Calculated properties

Compound	Space group	Theory	CIE 1976 lightness	CIELAB a*	Colour coordinate b*	CIELAB chroma C*
orthorhombic Sc2Fe5C4 (scandium iron carbide)	Fmmm	r2SCAN	76	1	2	2